First-principles data

compound, case, method, remark, calculated band gap (at the transition state) [eV]
wurtzite GaN alloyed with Sb at 16.7% of the cation sites, "zero stress, single Ga₄₀Sb₈N₄₈ SQS, lowest-energy unconstrained switching path found, 48 f.u. reversed", HSE06 on r2SCAN+rVV10 geometries, the saddle is unconfirmed, 0.78